DFT-r2SCAN gives UCo2Ni2Sn (Imm2, #44) ((100) biaxial strain, ε = +2.4%) (remark: doubtful: the average over energy may be far from the value at the Fermi level itself, and can even change the other way) a density of states within about 0.2 eV of the Fermi level of 1.129 states/eV per atom. MS-B86bl gives ZrPtAl (P-62m, #189) (-3% strain along [1-100], no Poisson relaxation) (remark: doubtful: the average over energy may be far from the value at the Fermi level itself, and can even change the other way) a density of states within about 0.2 eV of the Fermi level of 0.648 states/eV per atom. DFT-PBEsol gives K2NiF4-type Sr2VO4 ((001) biaxial strain, ε = -0.75%) a density of states within about 0.2 eV of the Fermi level of 0.296 states/eV per atom, a spin polarisation near the Fermi level of 81.81 %, a largest spin moment on one atom of 0.762 μB, an energy relative to the unstrained cell of 1.311 meV/atom and a mean in-plane stress, positive in tension of -2.284 GPa. rev-vdW-DF2 predicts that 6R-tantalum(IV) selenide ([11-20] axis strained uniaxially by -0.5%) has a density of states within about 0.2 eV of the Fermi level of 0.625 states/eV per atom. DFT-r2SCAN gives KRuBi2O6 (R3, #146) ((0001) biaxial strain, ε = -1.2%) a density of states within about 0.2 eV of the Fermi level of 0.237 states/eV per atom, a spin polarisation near the Fermi level of -53.43 % and a largest spin moment on one atom of 1.869 μB. MS1 gives Ce2GeCl2 (P-3m1) (at 2 GPa) a density of states within about 0.2 eV of the Fermi level of 0.818 states/eV per atom, a spin polarisation near the Fermi level of 96.19 % and a largest spin moment on one atom of 0.893 μB. DFT-r2SCAN predicts that PdPtSi2 (P4mm, #99) has a density of states within about 0.2 eV of the Fermi level of 0.178 states/eV per atom and a mean Fermi velocity of 7.733 10⁵ m/s. LAK gives CeCo3B2 (P6/mmm, #191) a density of states within about 0.2 eV of the Fermi level of 0.480 states/eV per atom. DFT-r2SCAN gives ZrAu3S4 (P-43m, #215) a density of states within about 0.2 eV of the Fermi level of 0.888 states/eV per atom, a shear modulus (Hill average) of 12.65 GPa, a Young's modulus (Hill average) of 33.04 GPa, an elastic constant C11 of 63.64 GPa, an elastic constant C12 of 10.64 GPa and an elastic constant C44 of 7.33 GPa. DFT (LDA) gives Ca2MgPd4Al3 (P-4m2) a density of states within about 0.2 eV of the Fermi level of 0.450 states/eV per atom. vdW-DF3-opt2 predicts that Ti2VMo2 (R-3m, #166) has a density of states within about 0.2 eV of the Fermi level of 1.294 states/eV per atom. revTPSS predicts that BaCuTeO6 (P312, #149) has a density of states within about 0.2 eV of the Fermi level of 0.519 states/eV per atom. GFN1-xTB (tight binding) predicts that anti-CdI2-type dititanium monoxide (-3% strain along [1-100], no Poisson relaxation) has a density of states within about 0.2 eV of the Fermi level of 2.159 states/eV per atom, a mean Fermi velocity of 0.810 10⁵ m/s, an energy relative to the unstrained cell of 8.848 meV/atom and a uniaxial stress, positive in tension of -8.517 GPa. DFT (LDA) predicts that KDyTe2 (R-3m, #166) has a density of states within about 0.2 eV of the Fermi level of 4.254 states/eV per atom, a mean Fermi velocity of 0.226 10⁵ m/s, a spin polarisation near the Fermi level of -97.91 % and a largest spin moment on one atom of 4.738 μB. v2-sregTM predicts that Mn3AlTe6 (Pm, #6) (at a pressure of 4.5 GPa) has a density of states within about 0.2 eV of the Fermi level of 0.452 states/eV per atom, a spin polarisation near the Fermi level of -3.05 % and a largest spin moment on one atom of 3.480 μB. MS2 gives cobalt monoaluminide (CoAl) (R-3m, #166) a density of states within about 0.2 eV of the Fermi level of 0.598 states/eV per atom, a mean Fermi velocity of 4.152 10⁵ m/s, a spin polarisation near the Fermi level of -40.23 % and a largest spin moment on one atom of 1.279 μB.